crystal & space group & case & theory & Debye temperature Θ$_{D}$ from the average sound velocity [K] \\
\hline
3R-CaSi2 & R-3m & - & PBEsol & 522.3 \\
Pd$_{4}$Ag$_{5}$ & Immm & - & r2SCAN & 262.4 \\
Ni$_{2}$CuAl & P4/mmm & - & r2SCAN & 503.9 \\
TiTaIrCo$_{5}$ & Pmm2 & - & PBEsol & 493.5 \\
ZrTiNi$_{2}$Si$_{2}$ & P$\bar{4}$m2 & on the lattice of ZrTiPt2Si2 & N12 & 443.1 \\
In$_{5}$P$_{2}$As$_{2}$Sb & C2 & - & MACE-MPA-0 (machine-learned potential) & 224.5 \\
TaAg$_{2}$ & Immm & - & r2SCAN & 246.2 \\
RuCu$_{4}$Al$_{5}$ & C2/m & - & PBEsol & 478.3 \\
Hf$_{2}$NbTl & Cmcm & - & PBEsol & 228.9 \\
Pd$_{8}$InSn$_{2}$ & C2/m & - & r2SCAN & 237.9 \\
Al$_{3}$N$_{2}$P & Cmc2$_{1}$ & - & PET-OMAD-S (machine-learned potential) & 775.4 \\
Li$_{2}$HgSnS$_{2}$Se$_{2}$ & Fmm2 & - & r2SCAN & 207.6 \\